Computed values

Formula & Space group & Method & Optical transition energy (median) [eV] \\
\hline
Ag2AlBS4 & C2 & HSE06+BSE & 6.040 \\
Sc2TaNbO8 & P2 & DD-RSH-CAM & 10.14 \\